crystal & space group & method & result \\
\hline
CeZr2N4 & R-3m & r2SCAN meta-GGA & mean net atomic charge of Ce from Bader analysis 1.99 e; mean net atomic charge of Zr from Bader analysis 2.34 e; mean net atomic charge of N from Bader analysis -1.67 e \\
MgH10As4O16 & P-1 & r²SCAN+rVV10 & mean net atomic charge of Mg from Bader analysis 1.78 e; mean net atomic charge of H from Bader analysis 0.66 e; mean net atomic charge of As from Bader analysis 2.86 e; mean net atomic charge of O from Bader analysis -1.24 e \\
ordered NBr0.5Cl0.5 & C2/c & r²SCAN+rVV10 & mean net atomic charge of N from Bader analysis -0.01 e; mean net atomic charge of Br from Bader analysis 0.20 e; mean net atomic charge of Cl from Bader analysis -0.18 e \\
Cu6CoO8 & Fm-3m & r²SCAN+U & mean net atomic charge of Cu from Bader analysis 1.14 e; mean net atomic charge of Co from Bader analysis 1.45 e; mean net atomic charge of O from Bader analysis -1.04 e \\
Y4Ru2Rh & R-3m & r2SCAN meta-GGA & mean net atomic charge of Y from Bader analysis 1.45 e; mean net atomic charge of Ru from Bader analysis -2.15 e; mean net atomic charge of Rh from Bader analysis -1.52 e \\
C6H10O3 & P-1 & r²SCAN+rVV10 & mean net atomic charge of C from Bader analysis 0.24 e; mean net atomic charge of H from Bader analysis 0.23 e; mean net atomic charge of O from Bader analysis -1.25 e \\
Fr2NiBr5 & I4mm & r²SCAN+U+rVV10 & mean net atomic charge of Fr from Bader analysis 0.86 e; mean net atomic charge of Ni from Bader analysis 0.94 e; mean net atomic charge of Br from Bader analysis -0.53 e \\
RbNa2CuS2 & I4/mmm & r²SCAN+rVV10 & mean net atomic charge of Rb from Bader analysis 0.80 e; mean net atomic charge of Na from Bader analysis 0.83 e; mean net atomic charge of Cu from Bader analysis 0.21 e; mean net atomic charge of S from Bader analysis -1.34 e \\
C16H12BrMnN2O3S & P-1 & r²SCAN+rVV10 & mean net atomic charge of N from Bader analysis -1.29 e; mean net atomic charge of H from Bader analysis 0.09 e; mean net atomic charge of Mn from Bader analysis 1.21 e; mean net atomic charge of C from Bader analysis 0.28 e; mean net atomic charge of O from Bader analysis -1.21 e; mean net atomic charge of S from Bader analysis 0.09 e \\
Zr2Pd2Ga3 & C2/m & r2SCAN meta-GGA & mean net atomic charge of Zr from Bader analysis 1.57 e; mean net atomic charge of Pd from Bader analysis -1.28 e; mean net atomic charge of Ga from Bader analysis -0.19 e \\
Cs & I41/amd & r2SCAN meta-GGA & mean net atomic charge of Cs from Bader analysis 0.00 e \\
C4H8Cl2O2Sn & P21/c & r²SCAN+rVV10 & mean net atomic charge of Sn from Bader analysis 1.93 e; mean net atomic charge of H from Bader analysis 0.08 e; mean net atomic charge of C from Bader analysis 0.23 e; mean net atomic charge of O from Bader analysis -1.28 e; mean net atomic charge of Cl from Bader analysis -0.45 e \\
Ca4Au5In & P4/mmm & r2SCAN meta-GGA & mean net atomic charge of Ca from Bader analysis 1.40 e; mean net atomic charge of Au from Bader analysis -1.23 e; mean net atomic charge of In from Bader analysis 0.57 e \\
RbTlHgCl6 & P312 & r²SCAN+rVV10 & mean net atomic charge of Rb from Bader analysis 0.89 e; mean net atomic charge of Tl from Bader analysis 1.41 e; mean net atomic charge of Hg from Bader analysis 0.97 e; mean net atomic charge of Cl from Bader analysis -0.54 e \\
La2In8Sn & P4/mmm & r2SCAN meta-GGA & mean net atomic charge of La from Bader analysis 1.23 e; mean net atomic charge of In from Bader analysis -0.28 e; mean net atomic charge of Sn from Bader analysis -0.23 e \\
C7H9N3O & P21/c & r²SCAN+rVV10 & mean net atomic charge of C from Bader analysis 0.31 e; mean net atomic charge of H from Bader analysis 0.24 e; mean net atomic charge of O from Bader analysis -1.29 e; mean net atomic charge of N from Bader analysis -1.01 e \\
Rb2ScGaBr6 & R-3 & r²SCAN+rVV10 & mean net atomic charge of Rb from Bader analysis 0.87 e; mean net atomic charge of Sc from Bader analysis 1.91 e; mean net atomic charge of Ga from Bader analysis 0.70 e; mean net atomic charge of Br from Bader analysis -0.73 e \\
Fe2Ga3 & P-3m1 & r2SCAN meta-GGA & mean net atomic charge of Fe from Bader analysis -0.02 e; mean net atomic charge of Ga from Bader analysis 0.02 e \\
Na3Sc2USe6 & C2/m & r2SCAN meta-GGA & mean net atomic charge of Na from Bader analysis 0.86 e; mean net atomic charge of Sc from Bader analysis 1.81 e; mean net atomic charge of U from Bader analysis 1.85 e; mean net atomic charge of Se from Bader analysis -1.34 e \\
AcCdSi & Imma & r2SCAN meta-GGA & mean net atomic charge of Ac from Bader analysis 1.50 e; mean net atomic charge of Cd from Bader analysis -0.55 e; mean net atomic charge of Si from Bader analysis -0.95 e \\
Pd4Cu5Au & P4/mmm & r2SCAN meta-GGA & mean net atomic charge of Pd from Bader analysis -0.26 e; mean net atomic charge of Cu from Bader analysis 0.28 e; mean net atomic charge of Au from Bader analysis -0.34 e \\
TiPdCu & I4mm & r2SCAN meta-GGA & mean net atomic charge of Ti from Bader analysis 1.49 e; mean net atomic charge of Pd from Bader analysis -1.03 e; mean net atomic charge of Cu from Bader analysis -0.46 e \\
Ag2In6Sn & C2/m & r2SCAN meta-GGA & mean net atomic charge of Ag from Bader analysis -0.42 e; mean net atomic charge of In from Bader analysis 0.19 e; mean net atomic charge of Sn from Bader analysis -0.29 e \\
GdSiTe3 & R-3 & r²SCAN+rVV10 & mean net atomic charge of Gd from Bader analysis 1.74 e; mean net atomic charge of Si from Bader analysis 0.73 e; mean net atomic charge of Te from Bader analysis -0.82 e \\
Ir2MnGa & P4/mmm & r2SCAN meta-GGA & mean net atomic charge of Ir from Bader analysis -0.91 e; mean net atomic charge of Mn from Bader analysis 0.98 e; mean net atomic charge of Ga from Bader analysis 0.83 e \\
MgPtIn4 & Cmcm & r2SCAN meta-GGA & mean net atomic charge of Mg from Bader analysis 1.53 e; mean net atomic charge of Pt from Bader analysis -1.83 e; mean net atomic charge of In from Bader analysis 0.08 e \\
(AsCl4)(AsF6) & P4/n & r²SCAN+rVV10 & mean net atomic charge of As from Bader analysis 2.62 e; mean net atomic charge of Cl from Bader analysis -0.25 e; mean net atomic charge of F from Bader analysis -0.70 e \\
CsBi4Te6 & C2/m & r²SCAN+rVV10 & mean net atomic charge of Cs from Bader analysis 0.79 e; mean net atomic charge of Bi from Bader analysis 0.71 e; mean net atomic charge of Te from Bader analysis -0.60 e \\
CaAgGa2 & Cmcm & r2SCAN meta-GGA & mean net atomic charge of Ca from Bader analysis 1.38 e; mean net atomic charge of Ag from Bader analysis -0.71 e; mean net atomic charge of Ga from Bader analysis -0.33 e \\
CsMoSbO6 & Ima2 & r2SCAN meta-GGA & mean net atomic charge of Cs from Bader analysis 0.92 e; mean net atomic charge of Mo from Bader analysis 2.88 e; mean net atomic charge of Sb from Bader analysis 3.15 e; mean net atomic charge of O from Bader analysis -1.16 e \\
PdPtGa & Pnma & r2SCAN meta-GGA & mean net atomic charge of Pd from Bader analysis -0.24 e; mean net atomic charge of Pt from Bader analysis -0.58 e; mean net atomic charge of Ga from Bader analysis 0.82 e \\
YRh5In4 & P4/mmm & r2SCAN meta-GGA & mean net atomic charge of Y from Bader analysis 1.60 e; mean net atomic charge of Rh from Bader analysis -0.84 e; mean net atomic charge of In from Bader analysis 0.65 e \\